DFT results

At the N12 level, sulfur on the chlorine site (site 2 of 4) in rhombohedral silver chloride in #160 (on 1 of 16 sublattice sites) (remark: doubtful: it includes the strain energy of another functional's geometry) shows a substitution energy of 1.9 eV.

At the r2SCAN+SOC level, Rh5Ge7 in I4mm shows a density of states within about 0.4 eV of the Fermi level of 0.396 states/eV per atom.

According to MACE-MPA-0 (machine-learned potential), Hf5Cr3Zn4N4 in Cm has a shear modulus (Hill average) of 58.20 GPa, a Young's modulus (Hill average) of 149.3 GPa, a highest zone-centre vibration of the computed cell of 385.5 cm⁻¹, a Poisson's ratio (Hill average) of 0.282, a longitudinal speed of sound in a polycrystal of 4.321 km/s and a transverse speed of sound in a polycrystal of 2.380 km/s.

According to SG4, Cu3Au-type VIr3 has a density of states within about 0.4 eV of the Fermi level of 0.684 states/eV per atom.

According to HSE06, monoclinic Y2Pt2In3 in #12 has a calculated band gap of 0.0 eV.

At the MACE-MPA-0 (machine-learned potential) level, tetragonal Ta3Mo2Rh in #123 (remark: without LO-TO splitting) shows a top optical phonon of 236 cm⁻¹.

At the rev-vdW-DF2 level, a monoclinic CsCdInP2(100) slab in #12 (film 20.5 angstroms in thickness) (remark: doubtful: it includes the strain energy of another functional's geometry) shows a surface energy of 0.3 J/m².

According to DD-r2SCANH, Ga substituting for Sn in Sn6SiO8 in I-4m2 (1 in 12) has a calculated widest gap near the Fermi level of 1.792 eV, a calculated gap between filled and empty levels of 1.792 eV, a net spin moment of the cell of 1 μB and a largest spin moment on one atom of 0.367 μB.

According to PBEsol+DMFT, a neutral fluorine interstitial in trigonal IrCoPbO6 in #149 (27-atom supercell) has a largest lasting moment of a d shell in the paramagnet of 0.051 μB and a largest instantaneous moment of a d shell of 1.253 μB.

According to r²SCAN, a rhombohedral Ba3As(11-20) slab in #166 (film 9.2 angstroms in thickness) has a work function of 2.3 eV.

At the PBEsol level, a neutral Ga-on-Ge antisite in La3Ga3Ge in Imm2 (35-atom cell, from the pure elements) shows a defect formation energy of 0.4 eV.

According to HSE06, a neutral sulfur antisite on the phosphorus site in a sheet of AuPS2 (32-atom supercell) has a calculated widest gap near the Fermi level of 1.350 eV, a net spin moment of the cell of 1 μB and a largest spin moment on one atom of 0.183 μB.

At the TASK level, a tetragonal CoIn2(101) slab in #140 (film 6.3 angstroms in thickness) (remark: doubtful) shows a work function of 3.9 eV.

At the r2SCAN+rVV10 level, a neutral francium vacancy defect in tetragonal Fr2PtH4 in #139 (28-atom supercell) shows a net spin moment of the cell of 1 μB and a largest spin moment on one atom of 0.104 μB.

At the r2SCAN+SOC level, hexagonal Hf3Ti3Ge2Si in #189 shows an energy of formation of -0.8 eV per atom.

At the PET-OMat-S (machine-learned potential) level, orthorhombic MgHfSb in #69 shows a volume of 23 Å³ per atom.